HSE06 hybrid DFT gives a nearest-neighbor C_O–F_O pair in bixbyite In₂O₃ (charge 0, spin 1/2, about C1 symmetry, nucleus: In with 5 O at 2.18 to 2.21 Å and 1 C at 2.33 Å, 2.33 Å from the atom with the most spin) (remark: this charge is never the stable one; the isotropic part lacks core polarization) a ¹¹⁵In HFC tensor principal value closest to zero of 340 MHz, an A(¹¹⁵In) principal value (second largest in magnitude) of 343 MHz and a largest-magnitude principal value of the ¹¹⁵In hyperfine tensor of 456 MHz. HSE06 (partly with r²SCAN force constants) + T-matrix and Boltzmann transport predicts that Cu on Si's site in 4H-SiC (P63mc) (4H polytype, hexagonal (h) Si site, charge -2, 1 unpaired electron, no free-carrier scattering, 1e20 defects/cm³, averaged over directions) (remark: the same calculation in r2SCAN missed its lab check on dopants that give free carriers; the defect's scattering is probably a little low; leaves out scattering by the defect's spin or reorientation; rough, as its electronic state depends on the k-points) has a lattice thermal conductivity at 300 K with a boundary scattering length of 20 nm of 23.6 W/m-K, a lattice thermal conductivity at 300 K with a boundary scattering length of 100 nm of 46.0 W/m-K and a lattice thermal conductivity at 300 K with a boundary scattering length of 1000 nm of 74.7 W/m-K. HISS gives an O vacancy near the interface of amorphous HfO2 on monolayer WSe2 (2.5 Å into the amorphous HfO2 from interface 1, at a site bonded to 3 Hf) (remark: one site in one model; shallow levels aren't counted; the defect moves or rebonds away from this site; a lower structure may be missing) an energetically favored charge state across the whole bandgap of monolayer (ML) WSe₂ of 2 e. harmonic transition-state theory on optB88-vdW//rev-vdW-DF2 predicts that the reaction Ru(dmbd)(CO)3* → Ru(dmbd)(CO)2* + CO* on Ru(0001) precovered with 10.1 H per nm² (1.59 nm² cell, dmbd: 2,3-dimethylbutadiene) (remark: the same calculation in rev-vdW-DF2 missed its lab check on clean surfaces' barriers; a ligand is bound by another atom than usual; the search may have missed a lower arrangement of the layer; may be too fast, as any rise to the separated fragments isn't counted) has a log10 kf(200 °C) in s⁻¹ of 11.0, a log10 kf(300 °C) in s⁻¹ of 11.4 and a log10 kf(400 °C) in s⁻¹ of 11.7. r2SCAN meta-GGA gives an unsupported nanowire of diameter 0.65 nm with its axis along [110], made of platinum silicide Pt₂Si (I4/mmm, No. 139) (periodic Pt₈Si₄ cell of 12 atoms, current parallel to the wire at 300 K, weighted by atomic-sphere projections) (remark: partly reconstructed from the ideal cut; gapped, so only thermal carriers conduct and the value is very unsure) a proportion of the total ballistic conductance G_bal on atoms with reduced coordination of 97.0 %. r²SCAN-D4/SMD//B3LYP-D4 gives the aqueous SiF₃-OSi(OH)₃ + H₃PO₄ reaction (Si–O cleavage, SiO₂ cluster model) (with 1 additional explicit H₂O, etchant 1 mol/L, alternative associative mechanism, not the lowest-barrier path found) (remark: this method missed its lab check; rough, as a constrained structure stands in for a saddle) a Δ‡G at 25 °C (greatest increase from the reactants or any preceding local minimum) of 47.7 kJ/mol. r²SCAN+rVV10 on rescaled r²SCAN geometries predicts that the Clᵢ defect in titanium carbide TiC (Fm-3m, No. 225) (Cl kicks out one C and occupies its site, HCl and H₂ partial pressures of 1 bar each, neglecting compound formation) (remark: not checked against measurements; the lowest interstitial has a host atom off its site, which may take a high barrier to reach) has a log10 of the chlorine solubility (atoms per host atom) at 100 °C of -66.0, a log10 of the chlorine solubility (atoms per host atom) at 400 °C of -38.4 and a log10 of the chlorine solubility (atoms per host atom) at 800 °C of -25.5. r²SCAN molecular dynamics gives one impact of a neutral 25 eV Ar atom on GaN(0001) with 75% of a monolayer of Cl, counted per top Ga atom (incident normal to the surface, aimed at a point 0.1 Å from the highest Ga atom, on a line 1.78 Å from Cl 1.8 Å above the top and 1.85 Å from Cl 1.8 Å above the top, slab at 0 K, depths below the host's highest atom, with negative values above it) (remark: the total energy wasn't well conserved; one trajectory, not a mean) an instantaneous projectile kinetic energy (t = 1.2 fs) of 25.03 eV, an instantaneous projectile kinetic energy (t = 7.1 fs) of 24.93 eV, an instantaneous projectile kinetic energy (t = 13 fs) of 24.09 eV, an instantaneous projectile kinetic energy (t = 19.2 fs) of 20.85 eV, an instantaneous projectile kinetic energy (t = 26.1 fs) of 15.09 eV and an instantaneous projectile kinetic energy (t = 34.1 fs) of 11.65 eV. r²SCAN+rVV10 gives a shorted capacitor of tetragonal (P4mm) PbZr0.5Ti0.5O3 (001) between VN(001) electrodes (17 cation planes thick, ending in PbO, ordered alloy, rock-salt VN strained to fit the film, abrupt single-domain model) (remark: the same calculation in HSE06 missed its lab check; carriers spilled into the film in r2SCAN+rVV10, so barriers and fields reflect a pinned band edge, not the interface) an electron SBH at the interface on the tail side of the polarization vector of -0.15 eV, an electron SBH at the interface on the head side of the polarization vector of 0.61 eV, a depth of the valence-band maximum below the electrode Fermi level (P away from the interface) of 2.95 eV and a φBp at the interface where P points from the film into the electrode of 2.19 eV. ωB97M-V//ωB97X-D3(BJ) gives the gas-phase dissociation ZnH(SMe)⁺ → ZnH + SMe⁺ (rearranged) (remark: not checked against measurements) a fragmentation energy at 0 K of 2.46 eV. ωB97X-D3(BJ) predicts that gaseous As(NH2)(NHtBu)2⁺ (doublet, cation of: aminobis(tert-butylamino)arsine) has a net atomic charge of arsenic in the Hirshfeld scheme of 0.53 e, a Hirshfeld charge of the amido ligand of 0.07 e, a Hirshfeld charge on each tert-butylamido ligand of 0.20 e, a Hirshfeld spin population on the As atom of 0.34, a Hirshfeld-integrated spin density on the amide (NH2) ligand of 0.14 and a Hirshfeld spin population on each tert-butylamido ligand of 0.25. optB86b-vdW predicts that a heterostructure of monolayer PtSe₂ on polar monolayer CuBiP₂Se₆ (polar layer strained into a √3×√3 on 1×1 coincidence cell at 30° rotation, its side without copper facing PtSe₂ and its dipole pointing the opposite way) (remark: not checked against measurements) has a conduction band discontinuity, Ec(PtSe₂) − Ec(polar layer) of 0.098 eV and a PtSe₂ conduction band edge position versus the vacuum level outside the polar layer's bottom surface of -4.114 eV. r²SCAN+rVV10 gives the band of the symmetric Co-N stretch of NH bonded to C and two Co (mixed with the motion of the slab's own bonds; one mode per cell) at the reacting site after the step aniline → NHPh* + H* (aniline dissociates at a bond to H) on bare cobalt (0001) substrate (cell area 0.8 nm²) (remark: the product may have lower forms) a mean internuclear distance r of the bonds taking part in the stretch of 2.109 Å, a k∥ (Cartesian, interatomic, along the bond) of 3.3 eV/Å² and a contrib. of named motion to band of 39 %. HSE06 on r²SCAN geometries predicts that a Zn atom (with a share of the trapped electrons; neighbours O at 1.95 and 2.04 Å; H at 1.68 Å; nearest metal In at 2.57 Å; 1.68 Å from the defect) at an O vacancy holding one H (charge -1; as H on metal; the missing O was bonded to 2 In and 2 Zn; nearest metals Zn at 1.7 Å, Zn at 1.9 Å, In at 2.4 Å, Zn at 2.5 Å and Ga at 3.2 Å) in amorphous oxide with a metal composition of In:Ga:Zn = 3:1:1 (remark: such values missed their lab check; a learned potential made the glass; it may ionize in a larger cell; metals trap two of the electrons, and in HSE06 such forms are almost never as stable as charge +1; includes a lasting rearrangement of the glass) has a QCC C_Q for Zn-67 of -14.9 MHz and a quadrupolar asymmetry of 0.29. r2SCAN meta-GGA gives interstitially incorporated La in amorphous SrTiO₃ (+3 charge state, Fermi level at the middle of the gap, averaged over supercells using the most stable site in each) (remark: not checked against measurements; a learned potential made the glass) an insertion energy relative to bulk La of -5.62 eV and an incorporation energy relative to an isolated La atom of -9.55 eV. HSE06 hybrid DFT predicts that single hydrogen atom at an oxygen vacancy site in amorphous In-Sn-Zn oxide, cation ratio In:Sn:Zn = 4:1:1 (remark: a learned potential made the glass; not checked against measurements; leaves out levels buried in the valence band; some of its traps are shallow in r2SCAN, and may ionise in a larger cell) has a σ of the occupied KS defect level over sites, charge -1 of 0.59 eV. PBEsol on r²SCAN geometries predicts that Cu solute in ruthenium silicide RuSi (Pm-3m, No. 221) (rich limits from the elemental reference phases or the onset of spontaneous vacancy formation, neglecting secondary compound phases) (remark: the same calculation in r2SCAN missed its lab check; may not be converged with the cell's size; this route is in doubt) has an activation energy for Si-vacancy-mediated diffusion at equilibrium under Ru-rich conditions, referenced to the most stable site of 2.54 eV and a Si-rich equilibrium activation enthalpy of diffusion via V_Si, with its most stable site as the zero of energy of 3.46 eV. r2SCAN meta-GGA gives Au on Ru's site in amorphous Ru72B28 (mean over sites) (remark: this method missed its lab check; a learned potential made the glass; some hops end in hardly any well; some hops differ from the host atom's; sites were chosen for an easy hop of the host's atom) an activation energy of the vacancy hop relative to that of Ru itself (difference in barriers minus vacancy binding) of -0.76 eV. r2SCAN meta-GGA predicts that a nearest-neighbor F_O–V_O pair in α-quartz GeO₂ (P3₁21, No. 152) (most stable geometry for each charge state) (remark: not checked against measurements) has an Ω_rel for q = -1 with EF at the valence-band maximum of -13.8 Å3, a relaxation volume in charge state -1 with the Fermi level at the conduction band minimum of -20.4 Å3, a ∂E^f/∂ε_biax, (001) plane, tensile ε > 0, q = -1, EF = VBM of 39 meV/%, a lowest slope of formation energy vs. tensile strain among defect orientations, uniaxial stress along [100], charge -1, Fermi level at the valence band maximum of 7 meV/% and a max ∂E_form/∂ε for [100] uniaxial stress, tension positive, maximum taken over orientations, charge state q = -1, εF = VBM of 16 meV/%. r2SCAN meta-GGA gives substitutional Si on Al sites at the RuAl(110)/O-terminated α-quartz SiO₂(0001) coincidence interface (area per solute 1.26 nm², supercell with 10:6 surface cells, rotation angle 0°, in-plane strains in SiO₂ of 1.1% and -1%) (remark: not checked against measurements; an idealized interface, with no sites tried inside the SiO2; the partner has distorted; may not be fully relaxed; the host has moments that may be an artifact; the interface was relaxed in a higher electronic state) an E_seg,min (from a substitutional site in bulk RuAl, negative if bound) of 0.00 eV. r²SCAN+rVV10 gives a 3-atom Mn nanocluster on the Si(100)-(2×1) surface whose dimer atoms are each terminated by one H (lowest-energy structure found, surface reactions included) (remark: this method missed its lab check; an atom lies within the surface; includes the cost of raising sunken adatoms to the surface; it reacts with the surface, and a lower structure may well be missing) an average adatom–adatom binding energy per atom of the cluster, isolated-adatom reference (positive = attractive) of 0.47 eV. ωB97M-V/SMD//B3LYP-D4 predicts that wet-chemical scission of the organosilicate low-k model compound Si(CH₃)₂(OH)–OSi(OH)₃ at its Si–O bond by two molecules of HF in aqueous medium (1 M pre-complexed etchant, +3 explicit H2O, associative route, alternative to the lowest route found) (remark: this method missed its lab check) has a Δ‡G at 25 °C (greatest increase from the reactants or any preceding local minimum) of 71.9 kJ/mol. HSE06 hybrid DFT predicts that Ta on Al's site in wurtzite AlN (P63mc) (net spin 2 μB at charge 0 and 3 μB at charge -1) (remark: such energies were too low in their lab check) has a vertical photoionisation energy for electron release from charge state -1 of 1.49 eV and a vertical emission energy for radiative capture of a hole by the defect in charge state -1 of 4.11 eV. PBE0-D3(BJ)//ωB97X-D3(BJ) predicts that the bimolecular gas-phase exchange ZrF₄ + BCl₃ → ZrClF₃ + BCl₂F (remark: not checked against measurements) has an enthalpy change at 298 K from the separated reactants to the singlet activated complex of step 1 of 2 of -6.2 kJ/mol.